Calculated properties

We ran DFT (PBEsol) on Cd<sub>Al</sub> (site 4 of 4) in ordered Ga<sub>0.125</sub>Al<sub>0.875</sub>As [#38] (on 1 of 21 sublattice sites) (remark: doubtful) and found that its substitutional energy is 1.47 eV.